cubic CaF2 (calcium fluoride) [No. 225], +3% equibiaxial strain in (110), other strain components zero
functional: r²SCAN
energy relative to the unstrained cell: 14.34 meV/atom
mean in-plane stress, positive in tension: 5.306 GPa

CdN6 [C2], -2.4% uniaxial strain along [100]
functional: SevenNet-l3i5+D3(BJ) (machine-learned potential)
energy relative to the unstrained cell: 0.960 meV/atom
uniaxial stress, positive in tension: -0.935 GPa

orthorhombic HfSeH2 [No. 31], -1% uniaxial deformation along [100]
functional: r2SCAN+SOC
energy relative to the unstrained cell: 0.839 meV/atom
uniaxial stress, positive in tension: -2.270 GPa

ZrAl3-type InPd3 [No. 139], under uniaxial strain of +2% in the [001] direction, other dimensions fixed
functional: PET-OMat-S (machine-learned potential)
energy relative to the unstrained cell: 3.415 meV/atom
uniaxial stress, positive in tension: 3.266 GPa

tetragonal Ga2Se2Te [No. 109], -0.5% uniaxial deformation along [001]
functional: PBEsol
energy relative to the unstrained cell: 0.081 meV/atom
uniaxial stress, positive in tension: -0.185 GPa

InSbS4 [P2/m], -1.5% uniaxial strain along [010]
functional: rVV10
energy relative to the unstrained cell: 1.612 meV/atom
uniaxial stress, positive in tension: -1.484 GPa

tetragonal In4SbPBi2 [No. 82], biaxial ε_∥ = +1%, (001) plane
functional: PBEsol
energy relative to the unstrained cell: 1.129 meV/atom
mean in-plane stress, positive in tension: 0.535 GPa

tetragonal WO3 (tungsten trioxide) [No. 113], biaxial ε_∥ = +1.5%, (001) plane
functional: SCAN+rVV10
energy relative to the unstrained cell: 2.581 meV/atom
mean in-plane stress, positive in tension: 2.146 GPa

trigonal Ga3InPSb3 [No. 156], -1% uniaxial deformation along [0001]
functional: rVV10+SOC
energy relative to the unstrained cell: 0.869 meV/atom
uniaxial stress, positive in tension: -0.941 GPa

trigonal Ga2Ni3Mn [No. 164], biaxial ε_∥ = +0.75%, (0001) plane
functional: HSE06
remark: doubtful
energy relative to the unstrained cell: 1.227 meV/atom
mean in-plane stress, positive in tension: 2.389 GPa

orthorhombic GeSi7 [No. 25], +3% uniaxial deformation along [001]
functional: PBEsol
energy relative to the unstrained cell: 6.788 meV/atom
uniaxial stress, positive in tension: 3.654 GPa

tetragonal SnMg3S4 [No. 123], under +5.4% shear between [100] and [001]
functional: CHGNet 0.3.0 (machine-learned potential)
energy relative to the unstrained cell: 1.361 meV/atom
shear stress: 0.557 GPa

Si [Ia-3], +1.5% uniaxial strain along [001]
functional: SG4
energy relative to the unstrained cell: 1.990 meV/atom
uniaxial stress, positive in tension: 2.303 GPa

Ga2AlNP2 [P3m1], +3% biaxial strain in the (0001) plane, other dimensions held
functional: r²SCAN
energy relative to the unstrained cell: 21.60 meV/atom
mean in-plane stress, positive in tension: 6.342 GPa

α-tin monosulfide [No. 62], biaxial ε_∥ = -2.4%, (010) plane
functional: PBEsol
remark: doubtful: it relaxed to a cell whose proportions differ from the given one's by over 8%
energy relative to the unstrained cell: 6.470 meV/atom
mean in-plane stress, positive in tension: -1.799 GPa

rhombohedral antimony telluride [No. 166], +0.8% uniaxial deformation along [1-100]
functional: rVV10
energy relative to the unstrained cell: 0.316 meV/atom
uniaxial stress, positive in tension: 0.376 GPa